Computed values

Q: What does r²SCAN molecular dynamics give for one impact of a neutral 50 eV Ar atom on clean W(110) surface (incident at 55° from the normal, on a line that passes 1.26 Å from W at the top and 1.01 Å from W at the top, slab at 0 K, depths below the host's highest atom, negative above it) (remark: one trajectory, not a mean)?
A: The nearest-neighbor distance of the projectile at t = 26.1 fs is 2.41 Å, the nearest-neighbor distance of the projectile at t = 30.4 fs is 1.91 Å, the nearest-neighbor distance of the projectile at t = 40.1 fs is 1.85 Å, the nearest-neighbor distance of the projectile at t = 46.3 fs is 1.58 Å, the nearest-neighbor distance of the projectile at t = 50.8 fs is 1.80 Å and the nearest-neighbor distance of the projectile at t = 65.3 fs is 3.62 Å.

Task: estimate the r²SCAN molecular dynamics result for one impact of a neutral 75 eV Ar atom on initially adsorbate-free p(2×2) asymmetric-dimer Si(100) slab with F added at an areal density of 13.5 nm⁻² (incident along the normal, aimed at a point 0.1 Å from the middle of the widest gap between the top atoms, on a line that passes 1.44 Å from F 0.5 Å below the top and 0.89 Å from Si 3.5 Å below the top, slab at 0 K, depths below the host's highest atom, negative above it) (remark: one trajectory, not a mean).
Answer: nearest-neighbor distance of the projectile at t = 511.3 fs 2.99 Å

Q: What does r²SCAN molecular dynamics give for one impact of a neutral 25 eV Kr atom on clean Cu(111) surface (incident along the normal, aimed at a point 0.1 Å from the highest Cu atom, on a line that passes 0.10 Å from Cu at the top and 1.36 Å from Cu 2.1 Å below the top, slab at 0 K, depths below the host's highest atom, negative above it) (remark: one trajectory, not a mean)?
A: The nearest-neighbor distance of the projectile at t = 1.3 fs is 4.11 Å, the nearest-neighbor distance of the projectile at t = 9.8 fs is 3.46 Å, the nearest-neighbor distance of the projectile at t = 18.4 fs is 2.81 Å, the nearest-neighbor distance of the projectile at t = 27.1 fs is 2.16 Å, the nearest-neighbor distance of the projectile at t = 36.4 fs is 1.60 Å and the nearest-neighbor distance of the projectile at t = 38.7 fs is 1.56 Å.

Task: estimate the r²SCAN molecular dynamics result for one impact of a neutral 25 eV Xe atom on fluorinated (-111) surface of monoclinic HfO2 with 18.3 fluorine atoms per square nanometer (incident along the normal, on a line that passes 1.14 Å from F 1.0 Å above the top and 1.30 Å from Hf 0.5 Å below the top, slab at 0 K, depths below the host's highest atom, negative above it) (remark: one trajectory, not a mean).
Answer: nearest-neighbor distance of the projectile at t = 66.1 fs 2.18 Å, nearest-neighbor distance of the projectile at t = 90.1 fs 2.55 Å, nearest-neighbor distance of the projectile at t = 165.1 fs 2.82 Å, nearest-neighbor distance of the projectile at t = 222.1 fs 2.80 Å, nearest-neighbor distance of the projectile at t = 249.1 fs 3.13 Å and nearest-neighbor distance of the projectile at t = 303.1 fs 3.87 Å